GGA-PBEsol run on A15 trichromium silicide, Ag substituting for Cr (Ag_Cr), 1 in 24 finished: density of electronic states g(E) within roughly 0.4 eV on either side of the Fermi level = 0.755 states/eV per atom
r2SCAN+D3(BJ)-ATM run on TiV2N in P4/nmm, (100) surface, 6.0 Å film finished: E_vac − E_F = 3.57 eV
HSE run on La2RuIrP2O2 in P-4m2, no. 115, neutral vacant O site (Va_O) (site 2 of 2), 32-atom cell, from the pure elements (remark: doubtful: it includes the strain energy of another functional's geometry) finished: defect formation enthalpy ΔH_f = 5.58 eV
GGA-PBEsol run on IrCo3 in P-6m2 finished: ΔH_f = 0.08 eV atom⁻¹
r²SCAN run on Sc6ZnBi2 in P-62m, (10-10) surface, 13.5 Å film finished: average nearest-neighbour interatomic distance = 2.894 Å, distance between the top and bottom atomic planes of the slab = 11.47 Å, minimum interatomic distance = 2.733 Å
rev-vdW-DF2 run on ordered In0.5Ga0.5S0.5Se0.5 in Cm, no. 8 finished: hole effective mass m_h* harmonically averaged over directions = 0.313 m0
GGA-PBEsol run on Ni4AuAl3 in P4/mmm, no. 123, neutral vacant Ni site (Va_Ni), 32-atom cell finished: density of electronic states g(E) within roughly 0.4 eV on either side of the Fermi level = 0.469 states/eV per atom
HSE run on Pb2Cd2SnS5 in R-3m, no. 166, N substituting for S (N_S) (next to 3 Cd and 3 Pb), 1 in 20 (remark: doubtful: the cells may differ in a second way, such as a distortion that only some of them made, so their differences needn't come from the stated change) finished: calculated largest gap near E_F = 1.015 eV
OFR2 run on Pd5SnP in P4/mmm, no. 123, Ge substituting for Sn (Ge_Sn), 1 in 4 (remark: doubtful: it includes the strain energy of another functional's geometry) finished: energy of substitution = 0.68 eV
r²SCAN run on Co13Ni3 in Amm2, neutral Co vacancy (site 4 of 7), 32-atom cell finished: avg. 1NN radial relaxation around the defect (+ outward, − inward) = -0.033 Å, displacement d_max of the most displaced host atom = 0.050 Å
GGA-PBEsol run on (110) CrFeCoGa surface in F-43m, no. 216, 8.0 Å film (remark: doubtful) finished: density of electronic states g(E) within roughly 0.2 eV on either side of the Fermi level = 1.147 states/eV per atom, electron spin polarization in an energy window around E_F = 49.65 %, largest atomic spin magnetic moment = 2.082 μB
r²SCAN run on CaAuGa6 in P4/mmm, no. 123, Cu substituting for Au (Cu_Au), 1 in 4 finished: energy of substitution = 0.30 eV
PET-OMat-S (machine-learned potential) run on V2MoAu in P4/nmm, no. 129 finished: ΔH_f = -0.07 eV atom⁻¹
SevenNet-l3i5 (machine-learned potential) run on CaLaYAg in P4mm, no. 99 finished: arithmetic mean of the Voigt and Reuss shear moduli = 14.15 GPa, polycrystalline Young's modulus (Hill) = 37.29 GPa, C11 = 57.94 GPa, C12 = 22.24 GPa, C13 = 24.58 GPa, C33 = 48.77 GPa
WC run on AgCd3PS6 in Cc, no. 9, neutral Ag on the P site (Ag_P), 44-atom cell, from the pure elements (remark: doubtful: it includes the strain energy of another functional's geometry) finished: defect formation enthalpy ΔH_f = 3.06 eV
HISS run on KScS2 in R-3m, no. 166 finished: calculated band gap = 3.33 eV
r²SCAN run on Ag7Au2 in C2/m finished: ΔH_f = -0.03 eV atom⁻¹
rev-vdW-DF2 run on Ca6Mg2N in Fm-3m, no. 225, neutral vacant N site (Va_N), 36-atom cell finished: density of electronic states g(E) within roughly 0.4 eV on either side of the Fermi level = 0.887 states/eV per atom
GAM run on V2Ni9Ga in P4/mmm, no. 123 finished: density of electronic states g(E) within roughly 0.4 eV on either side of the Fermi level = 0.977 states/eV per atom, electron spin polarization in an energy window around E_F = 23.03 %
HSE run on YCrO4F in C2/m, no. 12, N substituting for O (N_O) (site 1 of 3), 1 in 16 finished: calculated largest gap near E_F = 2.187 eV, calculated E_gap (HOMO-LUMO) = 2.187 eV, net magnetic moment of the simulation cell (spin only) = 1 μB, largest atomic spin magnetic moment = 0.670 μB
r2SCAN+D3(BJ) run on selenium dioxide in Pmc2_1, no. 26, Bi substituting for Se (Bi_Se) (site 2 of 2), 1 in 8 (remark: doubtful: it includes the strain energy of another functional's geometry) finished: energy of substitution = -0.20 eV
vdW-DF3-opt2 run on (11-20) delafossite ScCuO2 surface in R-3m, no. 166, 6.4 Å film finished: IP = 4.83 eV
HISS+SOC run on ordered Mg0.2Cd0.4Zn0.4S in Imm2, no. 44 finished: electron effective mass m* = 0.23 m0
HISS run on (11-20) NbRuCo surface in P6_3/mmc, no. 194, 8.4 Å film finished: E_vac − E_F = 4.65 eV